Computed values

a cubic SrTe(100)/orthorhombic SrCaSi(100) junction was studied in r2SCAN+rVV10, where its work of separation equals 0.720 J m⁻², its minimum interfacial distance equals 3.14 angstrom and its interface dipole equals 0.507 eV.
Within r2SCAN+rVV10, a cubic ZnTe(111)B/trigonal Se(10-10) junction is found to have a work of separation of 0.328 J m⁻², a minimum interfacial distance of 2.43 angstrom and an interface dipole of 1.04 eV.
Within r2SCAN+rVV10, P42/mnm GeO2(100) on P42/mnm TiO2(100) is found to have a work of separation of 2.66 J m⁻², a minimum interfacial distance of 1.89 angstrom and an interface dipole of 0.965 eV.
a cubic Na(100)/cubic SrO(100) junction was studied in r2SCAN+rVV10 (remark: this method failed a lab check: work of separation), where its work of separation equals 0.379 J m⁻².
Within r2SCAN+rVV10, P31c Si3N4(10-10) on F-43m CdTe(110) is found to have a work of separation of 0.801 J m⁻², a minimum interfacial distance of 2.18 angstrom and an interface dipole of -0.198 eV.
a hexagonal BN(0001)/cubic FeSi(110) junction was studied in r2SCAN+rVV10, where its work of separation equals 0.366 J m⁻², its minimum interfacial distance equals 3.17 angstrom and its interface dipole equals -0.579 eV.
a cubic RbF(100)/tetragonal CuInSe2(110) junction was studied in r2SCAN+rVV10, where its work of separation equals 0.327 J m⁻², its minimum interfacial distance equals 2.09 angstrom and its interface dipole equals -1.62 eV.
Within r2SCAN+rVV10, P4/nmm LiOH(001) on Fd-3m Si(100) is found to have a work of separation of 0.203 J m⁻², a minimum interfacial distance of 2.48 angstrom and an interface dipole of -0.780 eV.
Pm-3m SrTl(100) on Pm-3m SrTiO3(100), fit 3 was studied in r2SCAN+rVV10 (remark: this method failed a lab check: work of separation), where its work of separation equals 2.83 J m⁻².
a cubic Ti3AlN(110)/rhombohedral BaGeF6(01-12) junction was studied in r2SCAN+rVV10 (remark: this method failed a lab check: work of separation), where its work of separation equals 2.17 J m⁻².
a cubic Pt(111)/tetragonal CoSn2(100) junction, coincidence cell 2 was studied in r2SCAN+rVV10, where its work of separation equals 2.71 J m⁻², its minimum interfacial distance equals 2.53 angstrom and its contact potential difference Φ(Pt) − Φ(CoSn2) equals 1.46 eV.
Within r2SCAN+rVV10, a W(110) (Im-3m)/cubic BAs(110) junction (remark: this method failed a lab check: work of separation) is found to have a work of separation of 3.20 J m⁻².
a hexagonal Ru(10-10)/cubic SrO(100) junction, coincidence cell 2 was studied in r2SCAN+rVV10 (remark: this method failed a lab check: work of separation), where its work of separation equals 1.14 J m⁻².
Within r2SCAN+rVV10, a cubic KBr(100)/orthorhombic ZnAs(100) junction is found to have a work of separation of 0.190 J m⁻², a minimum interfacial distance of 3.44 angstrom and an interface dipole of -0.349 eV.
a cubic SiGe(110)/cubic GaAs(110) junction was studied in r2SCAN+rVV10, where its work of separation equals 2.30 J m⁻², its minimum interfacial distance equals 2.39 angstrom and its interface dipole equals 0.239 eV.
Within r2SCAN+rVV10, a cubic Rh(110)/hexagonal AlN(11-20) junction (remark: this method failed a lab check: work of separation) is found to have a work of separation of 2.50 J m⁻².
Within r2SCAN+rVV10, an orthorhombic Si2N2O(110)/orthorhombic MgSiN2(010) junction is found to have a work of separation of 3.96 J m⁻², a minimum interfacial distance of 1.69 angstrom and an interface dipole of 0.144 eV.
Within r2SCAN+rVV10, a tetragonal CuGaS2(110)/tetragonal CuAlS2(110) junction is found to have a work of separation of 1.49 J m⁻², a minimum interfacial distance of 2.26 angstrom and an interface dipole of -0.0677 eV.
a hexagonal WN(0001)/cubic CdF2(111) junction was studied in r2SCAN+rVV10 (remark: this method failed a lab check: work of separation), where its work of separation equals 1.63 J m⁻².
P4/mmm Ba2Nb5O9(001) on Fm-3m K2Te(111) was studied in r2SCAN+rVV10 (remark: this method failed a lab check: work of separation), where its work of separation equals 0.482 J m⁻².
a tetragonal Zr3Te(100)/cubic BeSe(100) junction was studied in r2SCAN+rVV10 (remark: this method failed a lab check: work of separation), where its work of separation equals 1.67 J m⁻².
Within r2SCAN+rVV10, a tetragonal La2BiO2(101)/cubic Rb2O(111) junction, coincidence cell 2 (remark: this method failed a lab check: work of separation) is found to have a work of separation of 0.415 J m⁻².
Within r2SCAN+rVV10, Ti(0001) on Sr-ended SrHfO3(101) (orthorhombic perovskite structure) (remark: this method failed a lab check: a work of adhesion's change between two substrates) is found to have a work of separation of 1.63 J m⁻², an adhesion work (no more than twice the surface energy of the metal) of 1.63 J m⁻² and a contact angle of 109 deg.
a cubic LiI(100)/tetragonal ZnIn2Se4(100) junction was studied in r2SCAN+rVV10, where its work of separation equals 0.184 J m⁻², its minimum interfacial distance equals 2.84 angstrom and its interface dipole equals 0.253 eV.